Relaxed structures from a DFT study of Al(CH3)2 adsorbed on Al/Sc-terminated Al3Sc(111) precovered with 2.5 (MeCp) per nm²

They can include metastable forms and reference structures, such as a clean host or a free molecule. Learned potentials proposed many of the starting structures, and made any amorphous part.

A slab (Al85C32H41Sc28), relaxed in rev-vdW-DF2 with the first 56 atoms held:
186
Lattice="15.3199 0 0 -7.66 13.2674 0 0 0 25" pbc="T T F"
Sc 0 0 6
Al 7.66 0 6
Al 2.736 0.948 6
Al 10.396 0.948 6
Sc 5.471 1.895 6
Al 13.131 1.895 6
Al 0.547 2.843 6
Al 8.207 2.843 6
Al 3.283 3.791 6
Sc 10.943 3.791 6
Al -1.641 4.738 6
Al 6.019 4.738 6
Sc 1.094 5.686 6
Al 8.754 5.686 6
Al -3.83 6.634 6
Al 3.83 6.634 6
Al -1.094 7.581 6
Sc 6.566 7.581 6
Al 1.641 8.529 6
Al 9.301 8.529 6
Sc -3.283 9.477 6
Al 4.377 9.477 6
Al -0.547 10.424 6
Al 7.113 10.424 6
Al -5.471 11.372 6
Sc 2.189 11.372 6
Al -2.736 12.32 6
Al 4.924 12.32 6
Al 6.019 0.316 8.364
Al 13.678 0.316 8.364
Al 1.094 1.264 8.364
Sc 8.754 1.264 8.364
Al 3.83 2.211 8.364
Al 11.49 2.211 8.364
Sc -1.094 3.159 8.364
Al 6.566 3.159 8.364
Al 1.641 4.107 8.364
Al 9.301 4.107 8.364
Sc 4.377 5.054 8.364
Al 12.037 5.054 8.364
Al -0.547 6.002 8.364
Al 7.113 6.002 8.364
Al 2.189 6.95 8.364
Sc 9.848 6.95 8.364
Al -2.736 7.897 8.364
Al 4.924 7.897 8.364
Sc 0 8.845 8.364
Al 7.66 8.845 8.364
Al -4.924 9.793 8.364
Al 2.736 9.793 8.364
Al -2.189 10.74 8.364
Sc 5.471 10.74 8.364
Al 0.547 11.688 8.364
Al 8.207 11.688 8.364
Sc -4.377 12.636 8.364
Al 3.283 12.636 8.364
Sc 12.041 0.634 10.69
Sc 2.198 2.497 10.719
Sc 7.68 4.442 10.728
Sc -2.171 6.318 10.69
Sc 3.282 8.219 10.724
Sc 8.743 10.107 10.67
Al 3.863 11.067 10.731
Sc -1.068 12.017 10.7
Al 1.64 12.991 10.741
Al 4.418 0.616 10.823
Al -0.545 1.57 10.813
Al 7.096 1.586 10.8
Al 9.855 2.538 10.821
Al 12.549 3.485 10.767
Al 0.027 4.459 10.776
Al 2.731 5.368 10.843
Al 10.424 5.394 10.844
Al 5.435 6.279 10.844
Al 8.217 7.296 10.764
Al -4.36 8.248 10.821
Al -1.67 9.198 10.805
Al 6.009 9.195 10.793
Al 1.06 10.083 10.765
Al -3.83 11.028 10.769
Al 6.575 12.019 10.816
Al -6.03 12.917 10.81
Al 4.937 3.461 10.862
Al 0.547 7.268 10.854
Al 2.794 0.823 13.018
Al 13.106 1.976 13.04
Al 0.503 2.922 13.011
Al -1.662 4.673 13.01
Sc 2.196 11.381 13.037
Al 10.387 0.911 13.139
Al 8.183 2.758 13.072
Al 8.773 5.822 13.065
Al -3.796 6.8 13.116
Al -1.201 7.746 13.096
Al 1.63 8.618 13.125
Al 4.393 9.567 13.134
Al 7.114 10.43 13.138
Al -5.395 11.299 13.13
Al -2.783 12.1 13.066
Al 4.899 12.294 13.14
Al 0.104 13.252 13.106
Al 3.302 3.829 13.163
Al 6.014 4.737 13.21
Al 3.842 6.623 13.234
Sc 6.554 7.603 13.208
Al 9.341 8.559 13.194
Al -0.569 10.415 13.277
Sc 0.008 0.051 13.564
Sc 10.88 3.816 13.578
Sc 1.04 5.737 13.615
Sc 5.471 1.817 13.664
Sc -3.349 9.456 14.411
H 7.46 7.14 15.339
Al 4.877 8.251 15.38
H -0.798 7.588 15.528
H -1.512 12.54 15.523
H 3.588 0.127 15.603
C 5.816 0.305 15.626
C -0.375 1.484 15.608
H 1.851 1.707 15.643
H -0.724 2.51 15.552
C 9.929 4.977 15.575
H 9.31 5.873 15.565
C -0.073 6.781 15.584
C 4.469 0.755 15.683
C 0.98 1.059 15.662
H 8.403 3.358 15.685
C 9.448 3.642 15.673
H -1.352 4.943 15.662
C -0.363 5.391 15.666
H 13.039 0.327 15.841
C 14.123 0.337 15.771
H 9.906 0.693 15.821
C 11.34 4.942 15.762
H 3.985 5.138 15.841
H -3.331 5.809 15.827
C 1.318 6.954 15.828
C 6.651 1.413 15.933
H 1.818 7.911 15.941
C -6.677 12.922 15.883
C 4.487 2.136 16.002
C 10.541 2.782 15.978
C 11.707 3.59 16.002
H 6.479 4.626 16.044
C 0.856 4.718 15.954
C 6.653 7.531 15.995
H -5.798 12.306 16.05
C 7.302 12.475 15.972
H 7.728 1.357 16.065
C 1.889 5.68 16.09
H 7.493 10.327 16.095
H 5.821 10.929 16.059
C 5.836 2.544 16.196
H 3.616 2.759 16.183
H 0.967 3.662 16.186
H 12.697 3.232 16.276
H -5.69 10.248 16.349
H 10.271 7.649 16.409
H -0.5 10.687 16.366
C 6.833 11.137 16.436
C 10.426 1.384 16.506
C -4.349 8.477 16.477
C -4.685 9.85 16.452
C 3.254 5.391 16.627
H 7.123 8.309 16.617
H 3.052 9.695 16.567
C -3.487 10.598 16.611
H 11.414 0.958 16.724
H 6.394 6.689 16.66
C -2.946 8.38 16.662
H -3.41 11.678 16.697
C 6.28 3.845 16.798
H -2.385 7.46 16.807
C -2.402 9.689 16.757
C 3.866 9.034 16.905
C -0.987 10.042 17.117
H 3.651 6.25 17.185
H -0.367 9.141 17.224
H 3.208 4.545 17.329
H 7.197 3.712 17.388
H 9.861 1.393 17.454
H 5.51 4.235 17.476
H 4.567 9.648 17.493
H 6.797 11.104 17.539
H 3.436 8.296 17.598
H -0.96 10.581 18.078

A slab (Al85C32H41Sc28), relaxed in rev-vdW-DF2 with the first 56 atoms held:
186
Lattice="15.3199 0 0 -7.66 13.2674 0 0 0 25" pbc="T T F"
Sc 0 0 6
Al 7.66 0 6
Al 2.736 0.948 6
Al 10.396 0.948 6
Sc 5.471 1.895 6
Al 13.131 1.895 6
Al 0.547 2.843 6
Al 8.207 2.843 6
Al 3.283 3.791 6
Sc 10.943 3.791 6
Al -1.641 4.738 6
Al 6.019 4.738 6
Sc 1.094 5.686 6
Al 8.754 5.686 6
Al -3.83 6.634 6
Al 3.83 6.634 6
Al -1.094 7.581 6
Sc 6.566 7.581 6
Al 1.641 8.529 6
Al 9.301 8.529 6
Sc -3.283 9.477 6
Al 4.377 9.477 6
Al -0.547 10.424 6
Al 7.113 10.424 6
Al -5.471 11.372 6
Sc 2.189 11.372 6
Al -2.736 12.32 6
Al 4.924 12.32 6
Al 6.019 0.316 8.364
Al 13.678 0.316 8.364
Al 1.094 1.264 8.364
Sc 8.754 1.264 8.364
Al 3.83 2.211 8.364
Al 11.49 2.211 8.364
Sc -1.094 3.159 8.364
Al 6.566 3.159 8.364
Al 1.641 4.107 8.364
Al 9.301 4.107 8.364
Sc 4.377 5.054 8.364
Al 12.037 5.054 8.364
Al -0.547 6.002 8.364
Al 7.113 6.002 8.364
Al 2.189 6.95 8.364
Sc 9.848 6.95 8.364
Al -2.736 7.897 8.364
Al 4.924 7.897 8.364
Sc 0 8.845 8.364
Al 7.66 8.845 8.364
Al -4.924 9.793 8.364
Al 2.736 9.793 8.364
Al -2.189 10.74 8.364
Sc 5.471 10.74 8.364
Al 0.547 11.688 8.364
Al 8.207 11.688 8.364
Sc -4.377 12.636 8.364
Al 3.283 12.636 8.364
Sc 12.045 0.631 10.701
Sc 2.211 2.501 10.729
Al 12.578 3.478 10.734
Sc 7.672 4.445 10.72
Sc -2.193 6.309 10.725
Sc 3.264 8.224 10.713
Al 6.002 9.184 10.732
Sc 8.743 10.107 10.688
Sc -1.076 12.024 10.682
Al 4.409 0.616 10.834
Al -0.536 1.556 10.794
Al 7.105 1.605 10.808
Al 9.83 2.508 10.783
Al 4.932 3.471 10.826
Al 0.02 4.437 10.804
Al 2.718 5.384 10.821
Al 10.389 5.44 10.832
Al 5.431 6.286 10.764
Al 0.521 7.248 10.813
Al 8.262 7.285 10.767
Al -1.675 9.169 10.764
Al 1.077 10.126 10.833
Al -3.824 11.024 10.791
Al 3.812 11.051 10.796
Al 6.574 12.004 10.808
Al -6.026 12.913 10.818
Al 1.67 12.94 10.802
Al -4.367 8.245 10.909
Al 7.724 0.062 13.019
Al 2.752 0.801 13.05
Al 13.14 1.956 13.049
Al 0.503 2.834 13.031
Al -1.667 4.658 13.027
Sc 6.569 7.583 13.037
Al 1.527 8.501 13.043
Al 10.388 0.985 13.133
Al 8.26 2.821 13.149
Al 3.303 3.879 13.103
Al 5.979 4.804 13.13
Al -1.206 7.738 13.11
Al 4.449 9.463 13.123
Al -0.713 10.371 13.078
Al 7.079 10.363 13.061
Al -2.778 12.15 13.098
Al 4.909 12.238 13.064
Sc 10.951 3.821 13.199
Al 8.68 5.678 13.202
Al 3.855 6.639 13.19
Al -5.348 11.256 13.175
Al -3.75 6.746 13.329
Al 9.326 8.552 13.304
Sc 5.448 1.885 13.558
Sc 2.169 11.363 13.576
Sc 7.629 13.236 13.56
Sc 1.027 5.683 13.653
Sc -3.264 9.49 14.572
H 11.73 3.028 15.274
Al 10.224 5.467 15.359
H -1.34 6.606 15.633
H 0.291 9.733 15.56
C 1.116 10.433 15.632
H -1.972 12.737 15.64
C 5.547 0.545 15.663
H 3.328 0.692 15.703
C 14.659 1.114 15.726
C 4.287 1.198 15.678
H -0.885 3.986 15.671
C -0.116 4.749 15.71
C -0.357 6.144 15.701
H 2.93 9.111 15.73
C 2.496 10.108 15.721
C 6.274 13.165 15.721
C 0.718 0.798 15.802
C 6.552 1.536 15.816
H -1.105 2.103 15.774
C 4.523 2.592 15.831
H 5.872 10.364 15.757
C 0.994 11.842 15.768
C 7.193 12.081 15.845
H 0.067 12.401 15.836
H 5.193 13.088 15.758
H 9.722 1.28 15.863
H 7.618 1.364 15.935
H 1.524 1.517 15.904
C 5.926 2.805 15.936
C 11.269 3.82 15.902
C 1.273 4.543 15.924
C 0.888 6.796 15.933
H 7.581 9.953 15.861
C 3.205 11.318 15.944
C -6.824 12.648 15.866
H 3.769 3.36 15.974
H 7.655 4.075 16.004
H 6.127 4.969 16.027
H 4.052 5.563 15.972
H -5.9 12.089 15.99
C 2.284 12.392 15.998
H 1.748 3.579 16.076
C 1.896 5.813 16.094
H 1.041 7.86 16.083
C 6.827 10.673 16.202
H 4.263 11.385 16.165
C 6.621 4.051 16.377
C 10.208 0.514 16.488
H 11.278 0.756 16.516
H 12.11 4.254 16.474
H -1.285 11.111 16.519
H 10.616 3.298 16.619
C 3.289 6.063 16.586
H 3.526 7.136 16.587
H -1.03 8.449 16.597
C -1.962 9 16.633
C -2.101 10.404 16.585
H 9.093 8.81 16.679
C -3.248 8.439 16.836
C -3.473 10.713 16.762
H -3.896 11.713 16.833
H 8.477 6.716 16.869
C -4.189 9.501 16.945
C 9.354 6.074 17.033
H -3.462 7.382 16.966
H 6.739 10.574 17.299
C 9.704 9.399 17.375
H 9.821 0.628 17.516
H 6.66 4.094 17.48
H 9.011 5.158 17.541
H 9.259 10.397 17.471
H 3.4 5.697 17.621
H 10.029 6.588 17.731
H 9.635 8.91 18.359

A slab (Al85C32H41Sc28), relaxed in rev-vdW-DF2 with the first 56 atoms held:
186
Lattice="15.3199 0 0 -7.66 13.2674 0 0 0 25" pbc="T T F"
Sc 0 0 6
Al 7.66 0 6
Al 2.736 0.948 6
Al 10.396 0.948 6
Sc 5.471 1.895 6
Al 13.131 1.895 6
Al 0.547 2.843 6
Al 8.207 2.843 6
Al 3.283 3.791 6
Sc 10.943 3.791 6
Al -1.641 4.738 6
Al 6.019 4.738 6
Sc 1.094 5.686 6
Al 8.754 5.686 6
Al -3.83 6.634 6
Al 3.83 6.634 6
Al -1.094 7.581 6
Sc 6.566 7.581 6
Al 1.641 8.529 6
Al 9.301 8.529 6
Sc -3.283 9.477 6
Al 4.377 9.477 6
Al -0.547 10.424 6
Al 7.113 10.424 6
Al -5.471 11.372 6
Sc 2.189 11.372 6
Al -2.736 12.32 6
Al 4.924 12.32 6
Al 6.019 0.316 8.364
Al 13.678 0.316 8.364
Al 1.094 1.264 8.364
Sc 8.754 1.264 8.364
Al 3.83 2.211 8.364
Al 11.49 2.211 8.364
Sc -1.094 3.159 8.364
Al 6.566 3.159 8.364
Al 1.641 4.107 8.364
Al 9.301 4.107 8.364
Sc 4.377 5.054 8.364
Al 12.037 5.054 8.364
Al -0.547 6.002 8.364
Al 7.113 6.002 8.364
Al 2.189 6.95 8.364
Sc 9.848 6.95 8.364
Al -2.736 7.897 8.364
Al 4.924 7.897 8.364
Sc 0 8.845 8.364
Al 7.66 8.845 8.364
Al -4.924 9.793 8.364
Al 2.736 9.793 8.364
Al -2.189 10.74 8.364
Sc 5.471 10.74 8.364
Al 0.547 11.688 8.364
Al 8.207 11.688 8.364
Sc -4.377 12.636 8.364
Al 3.283 12.636 8.364
Sc 12.037 0.641 10.704
Sc 2.203 2.493 10.713
Sc 7.675 4.448 10.714
Sc -2.186 6.307 10.732
Sc 3.271 8.22 10.724
Sc 8.745 10.121 10.68
Sc -1.077 12.016 10.681
Al 6.532 11.971 10.747
Al -5.972 12.917 10.742
Al -0.558 1.625 10.755
Al 7.088 1.606 10.788
Al 9.829 2.523 10.763
Al 4.923 3.454 10.798
Al 12.577 3.479 10.75
Al 0.013 4.424 10.826
Al 2.686 5.366 10.754
Al 10.386 5.461 10.848
Al 5.483 6.336 10.807
Al -1.671 9.181 10.778
Al 6.02 9.156 10.812
Al 1.088 10.144 10.828
Al -3.819 11.027 10.81
Al 3.809 11.077 10.792
Al 1.648 12.958 10.821
Al 4.4 0.609 10.855
Al 0.523 7.267 10.851
Al 8.215 7.305 10.855
Al -4.361 8.246 10.872
Al 7.634 0.106 13.03
Al 3.25 3.872 13.05
Al 5.953 4.718 13.024
Al 3.751 6.541 13.01
Sc 7.667 13.251 13.019
Al 2.67 0.82 13.102
Al 10.35 1.02 13.071
Al 8.219 2.819 13.133
Al -1.672 4.638 13.067
Al -1.23 7.765 13.098
Al 1.557 8.605 13.077
Al 4.372 9.596 13.063
Al -0.688 10.392 13.128
Al 7.11 10.466 13.103
Al -2.782 12.185 13.133
Al 4.99 12.31 13.148
Al 13.188 1.877 13.155
Al 0.527 2.781 13.158
Sc 10.94 3.808 13.193
Al 8.72 5.698 13.2
Al 9.374 8.559 13.18
Al -5.446 11.335 13.207
Al -3.745 6.746 13.331
Sc 5.389 1.909 13.634
Sc 0.985 5.694 13.616
Sc 6.447 7.599 13.552
Sc 2.17 11.453 13.633
Sc -3.33 9.556 14.508
H 11.575 2.858 15.142
Al 10.328 5.448 15.374
H 4.305 6.079 15.522
H 2.873 2.48 15.589
C 5.15 6.762 15.555
C 0.258 6.959 15.64
H -0.147 7.965 15.573
C 5.057 8.18 15.63
H 4.123 8.732 15.64
H 8.835 0.504 15.715
C 4.441 0.894 15.721
H 11.809 0.952 15.666
C 3.927 2.216 15.658
H -1.603 5.718 15.682
C -0.513 5.764 15.693
C 6.512 6.406 15.737
H -0.264 11.477 15.66
C 0.821 11.556 15.715
C 1.578 12.762 15.74
H -3.812 13.254 15.692
H 8.048 3.483 15.849
C 11.167 3.652 15.8
H 6.915 5.401 15.819
C 1.618 6.61 15.847
H 6.102 10.863 15.813
H -0.98 2.976 15.9
C 5.011 3.112 15.872
C 7.242 7.606 15.935
C 6.355 8.709 15.902
C 1.725 10.473 15.893
C 5.838 0.984 15.959
H 4.93 4.188 15.993
C 0.363 4.673 15.972
C 1.679 5.202 16.035
H 2.447 7.304 15.951
H 1.459 9.426 16
C 3.024 11.02 16.031
C 2.945 12.433 15.96
H 6.515 0.152 16.136
C 6.192 2.355 16.086
H 8.3 7.652 16.152
H 7.743 10.336 16.218
H -5.072 11.577 16.174
C 11.71 0.097 16.349
H 0.703 2.549 16.269
H 2.568 4.633 16.297
H 9.579 8.992 16.326
H 3.931 10.484 16.283
C -0.073 3.313 16.423
H 12.025 3.947 16.43
C 6.678 10.099 16.356
C -4.39 10.758 16.392
H 5.019 12.846 16.372
H 10.437 3.147 16.455
C -4.747 9.391 16.485
C 7.495 2.888 16.598
C -3.001 10.862 16.672
C -3.58 8.657 16.824
H -2.434 11.784 16.758
H 8.157 2.071 16.919
H -3.518 7.59 17.017
C -2.504 9.567 16.979
C 9.821 5.973 17.228
H -0.364 9.832 17.292
H 11.523 0.506 17.357
H 6.45 10.202 17.432
H -0.301 3.342 17.503
H 7.323 3.534 17.474
H 8.913 5.41 17.5
H 9.646 7.023 17.479
H -0.971 8.189 17.628
C -1.216 9.258 17.675
H 10.627 5.607 17.887
H -1.319 9.52 18.742

A slab (Al85C32H41Sc28), relaxed in rev-vdW-DF2 with the first 56 atoms held:
186
Lattice="15.3199 0 0 -7.66 13.2674 0 0 0 25" pbc="T T F"
Sc 0 0 6
Al 7.66 0 6
Al 2.736 0.948 6
Al 10.396 0.948 6
Sc 5.471 1.895 6
Al 13.131 1.895 6
Al 0.547 2.843 6
Al 8.207 2.843 6
Al 3.283 3.791 6
Sc 10.943 3.791 6
Al -1.641 4.738 6
Al 6.019 4.738 6
Sc 1.094 5.686 6
Al 8.754 5.686 6
Al -3.83 6.634 6
Al 3.83 6.634 6
Al -1.094 7.581 6
Sc 6.566 7.581 6
Al 1.641 8.529 6
Al 9.301 8.529 6
Sc -3.283 9.477 6
Al 4.377 9.477 6
Al -0.547 10.424 6
Al 7.113 10.424 6
Al -5.471 11.372 6
Sc 2.189 11.372 6
Al -2.736 12.32 6
Al 4.924 12.32 6
Al 6.019 0.316 8.364
Al 13.678 0.316 8.364
Al 1.094 1.264 8.364
Sc 8.754 1.264 8.364
Al 3.83 2.211 8.364
Al 11.49 2.211 8.364
Sc -1.094 3.159 8.364
Al 6.566 3.159 8.364
Al 1.641 4.107 8.364
Al 9.301 4.107 8.364
Sc 4.377 5.054 8.364
Al 12.037 5.054 8.364
Al -0.547 6.002 8.364
Al 7.113 6.002 8.364
Al 2.189 6.95 8.364
Sc 9.848 6.95 8.364
Al -2.736 7.897 8.364
Al 4.924 7.897 8.364
Sc 0 8.845 8.364
Al 7.66 8.845 8.364
Al -4.924 9.793 8.364
Al 2.736 9.793 8.364
Al -2.189 10.74 8.364
Sc 5.471 10.74 8.364
Al 0.547 11.688 8.364
Al 8.207 11.688 8.364
Sc -4.377 12.636 8.364
Al 3.283 12.636 8.364
Sc 12.037 0.634 10.692
Sc 2.192 2.498 10.715
Sc 7.675 4.442 10.73
Sc -2.174 6.319 10.692
Sc 3.277 8.22 10.723
Sc 8.738 10.106 10.671
Al 3.857 11.066 10.73
Sc -1.074 12.018 10.698
Al 1.635 12.992 10.742
Al 4.41 0.616 10.826
Al -0.551 1.57 10.815
Al 7.089 1.586 10.795
Al 9.85 2.537 10.823
Al 12.543 3.484 10.764
Al 0.02 4.457 10.782
Al 2.724 5.369 10.841
Al 10.419 5.395 10.846
Al 5.427 6.277 10.846
Al 8.21 7.297 10.763
Al -4.364 8.248 10.822
Al -1.674 9.2 10.798
Al 6.003 9.193 10.791
Al 1.055 10.083 10.765
Al -3.836 11.027 10.767
Al 6.57 12.019 10.815
Al -6.037 12.916 10.806
Al 4.931 3.461 10.862
Al 0.541 7.269 10.854
Al 2.771 0.823 13.017
Al 13.093 1.981 13.048
Al 0.495 2.915 13.015
Al -1.683 4.67 13.012
Sc 2.186 11.38 13.037
Al 10.38 0.91 13.141
Al 8.164 2.753 13.07
Al 8.76 5.827 13.065
Al -3.803 6.802 13.116
Al -1.218 7.758 13.093
Al 1.621 8.617 13.128
Al 4.385 9.567 13.137
Al 7.102 10.425 13.129
Al -5.407 11.302 13.133
Al -2.794 12.098 13.061
Al 4.886 12.291 13.136
Al 0.094 13.254 13.105
Al 3.285 3.831 13.158
Al 6.002 4.735 13.21
Al 3.82 6.616 13.238
Sc 6.538 7.602 13.209
Al 9.328 8.558 13.197
Al -0.582 10.419 13.27
Sc -0.013 0.043 13.572
Sc 10.853 3.82 13.573
Sc 1.009 5.738 13.61
Sc 5.45 1.813 13.655
Sc -3.371 9.464 14.421
H 7.442 7.167 15.342
Al 4.833 8.217 15.374
C 9.842 4.982 15.545
H 9.207 5.867 15.544
H -0.843 7.607 15.521
H -1.531 12.53 15.507
H 3.559 0.096 15.574
C 5.786 0.291 15.612
C -0.458 1.431 15.635
H -0.838 2.447 15.582
C 9.383 3.637 15.646
H -1.443 4.972 15.615
C -0.445 5.4 15.628
C -0.132 6.788 15.567
C 4.434 0.73 15.66
C 0.91 1.05 15.687
H 1.762 1.723 15.674
H 8.342 3.338 15.656
H 12.994 0.21 15.849
C 14.078 0.256 15.781
H 9.88 0.703 15.83
C 11.251 4.972 15.756
H 11.883 5.851 15.828
C 1.256 6.935 15.838
C 6.609 1.405 15.932
C 0.758 4.704 15.93
H 3.877 5.035 15.851
C -6.701 12.911 15.889
C 4.438 2.111 15.986
C 10.488 2.8 15.973
C 11.637 3.63 16.011
H 6.393 4.619 16.044
C 6.616 7.519 15.997
H 1.77 7.881 15.969
H 7.541 10.274 16.04
C 7.293 12.419 15.969
H 7.685 1.356 16.073
C 1.803 5.65 16.093
H 5.855 10.834 16.06
H -5.804 12.322 16.052
C 5.783 2.528 16.192
H 3.561 2.725 16.165
H 0.848 3.646 16.153
H 12.63 3.291 16.3
H -0.286 9.816 16.253
H 10.233 7.668 16.414
H -5.69 10.276 16.391
C 6.871 11.06 16.415
C 10.399 1.403 16.506
C -4.374 8.485 16.484
C -4.691 9.862 16.476
C 3.163 5.341 16.633
H 6.372 6.657 16.64
H 7.056 8.297 16.64
H 2.982 9.634 16.559
C -3.482 10.59 16.639
H 11.396 0.994 16.711
C -2.97 8.364 16.653
H -3.386 11.667 16.736
C 6.213 3.832 16.797
H -2.426 7.434 16.788
C -2.408 9.667 16.762
C 3.818 9.001 16.896
C -0.98 10.005 17.09
H 3.591 6.21 17.15
H 7.139 3.711 17.376
H 3.099 4.524 17.37
H -0.886 11.068 17.356
H 9.846 1.407 17.462
H 5.444 4.208 17.484
H 4.509 9.645 17.463
H 6.864 11.003 17.518
H 3.418 8.263 17.608
H -0.628 9.41 17.946
